First-principles data

1. Al3 Ga1 In2 N12 Sc6 [P-1]: LDA (remark: doubtful: it includes the strain energy of another functional's geometry) mixing enthalpy with respect to P2/m AlSc2InN4 and P2/m AlSc2GaN4 6.618 meV per atom